Calculated properties

## CrBr2 [P42/mnm], at 3 GPa
DFT-PBE results
electronic DOS in a window of about ±0.2 eV centered on the Fermi energy: 0.317 states/eV per atom
DOS spin polarization near EF: 100 %
max. atomic spin moment ms: 3.765 μB

## CuSnPbBr6 [P312], at 8 GPa
PBE+D3 results
electronic DOS in a window of about ±0.2 eV centered on the Fermi energy: 0.211 states/eV per atom

## B₂NP [P6̄m2]
GFN1-xTB (tight binding) results
remark: doubtful: it relaxed to a cell whose proportions differ from the given one's by over 8%
bulk elastic modulus: 108 GPa

## YSi₂NbO₈ [I4̄], -0.75% isotropic strain within the (100) plane
DFT-PBEsol results
hole eff. mass (directional harmonic avg.): 1.419 m_0
E_strained − E_unstrained: 1.409 meV/atom
average in-plane stress (tensile positive): -2.757 GPa

## Cu₂NiSe₃ [P6̄m2], at a pressure of 6 GPa
DFT-PBEsol results
remark: doubtful: the smearing may have much effect on the result
net magnetization: 0.00 μB per atom

## In₃Ga₃Al₂N₈ [Cm], +3% isotropic strain within the (100) plane
PET-MAD-S 1.6 (machine-learned potential) results
atomic volume: 13.2 A^3/atom

## HgZn₃Se₂Te₂ [Pmm2], uniaxially strained by +1.5% along [100]
PET-MAD-S 1.6+D3(BJ) (machine-learned potential) results
E_strained − E_unstrained: 1.130 meV/atom
σ_uniaxial (tensile > 0): 0.891 GPa

## TaNb₂P₃ [Cm], Cm chemical order, 42% hetero-pairs
DFT-PBEsol results
crystal density: 8.193 g cm⁻³
mean NN distance: 2.515 Å
a: 11.76 Å
cell length b: 3.322 Å
c lattice constant: 9.938 Å
interaxial angle β in the conventional cell: 106.4 deg

## O3-type NaCrS2 [R-3m], -2% biaxial strain in the (0001) plane
DFT-PBEsol results
net magnetization: 0.75 μB per atom

## WReSe₄, isolated sheet
DFT (LDA) results
mean NN distance: 2.488 Å
distance between the outermost atomic planes: 3.581 Å
a: 3.169 Å
cell length b: 5.633 Å
avg. NN distance at the Re site (6 neighbors): 2.494 Å

## Ge6O [P-31m], at 20 GPa
PBE+SOC results
computed Eg: 0.00 eV

## Ta₂Ga₃ [P4/m]
DFT-PBEsol results
E_form: -0.19 eV/atom

## Sn₂GeSi₅ [P4̄2m]
SevenNet-0 (machine-learned potential) results
modulus of rigidity (Hill average): 26.70 GPa
VRH-averaged elastic modulus E: 70.49 GPa
elastic constant C11: 96.48 GPa
elastic constant C12: 48.39 GPa
elastic constant C13: 51.73 GPa
elastic constant C33: 90.95 GPa

## Mo3RuNi2Si3 [P3m1]
DFT (LDA) results
electronic DOS in a window of about ±0.2 eV centered on the Fermi energy: 0.317 states/eV per atom

## Ti₂Ga [P6₃/mmc], uniaxially strained by +2% along [112̄0]
DFT-PBEsol results
computed Eg: 0.00 eV

## Ge₂BiGaS₅ [P3m1]
DFT (LDA) results
atomic volume: 19.8 A^3/atom

## Al₃In₂P₃Sb₂ [Cm]
DFT-PBE results
atomic volume: 26.7 A^3/atom

## AgIn [Imma]
DFT-PBEsol results
remark: doubtful
c lattice constant: 11.05 Å

## In₃SbTe₆ [R3m]
PBE+D3(BJ) results
E_form: -0.22 eV/atom

## germanium(II) sulfide (GeS), isolated sheet
PBE0@PBE results
IP: 5.90 eV

## Al₅P₄Sb [I4̄]
DFT-PBEsol results
remark: doubtful
electron effective mass m*: 0.32 m_0

## Al₂AsSb [P4̄m2]
DFT-PBEsol results
hole eff. mass (directional harmonic avg.): 0.186 m_0
modulus of rigidity (Hill average): 33.18 GPa
VRH-averaged elastic modulus E: 84.39 GPa
elastic constant C11: 112.5 GPa
elastic constant C12: 26.23 GPa

## Hf2ZrSnO8 [Pmm2]
DFT-PBEsol results
atomic volume: 11.2 A^3/atom

## PtNi₃Al₄ [R3]
DFT (r2SCAN) results
remark: doubtful: it includes the strain energy of another functional's geometry
E_form: -0.75 eV/atom